First-principles data

According to r²SCAN+rVV10, (Zn, Si)-codoped AlN in the rocksalt structure (4.17% and 4.17% of cation sites, respectively) (zero stress, one Al44Zn2Si2N48 special quasirandom structure (SQS)) has an ECN of N of 5.9 and an average bond length lav of N of 2.016 angstrom.

At the r²SCAN+rVV10 level, polar Pca2₁ HfO2 with cation-site Ta and anion-site N fractions of 12.5% and 6.25% respectively (zero stress, one Hf28Ta4O60N4 special quasirandom structure (SQS)) shows an ECN of N of 3.8 and an average bond length lav of N of 2.097 angstrom.

According to r²SCAN+rVV10, wurtzite AlN co-doped with Sr (4.17% of cation sites) and Ge (4.17% of cation sites) (zero stress, one Al44Sr2Ge2N48 special quasirandom structure (SQS)) has an ECN of N of 3.8 and an average bond length lav of N of 1.895 angstrom.

According to r²SCAN+rVV10, rock salt Al0.67Sc0.33N with Gd on 2.08% of the cation sites (stress-free, one quasi-random Al31Sc16GdN48 cell) has an ECN of N of 5.7 and an average bond length lav of N of 2.103 angstrom.